{"compound": "Cl at the 52.2° Σ75 (3 -4 0)/(2 -11 10) asymmetric GB in bcc W", "system": "lowest arrangement found, 2.66 solute atoms per nm²", "method": "DFT (PBEsol)", "remark": "not checked against measurements; the solute changed the boundary's structure", "average segregation energy per solute atom, referenced to the solute's most stable site in bulk W (negative = bound) [eV]": -3.36}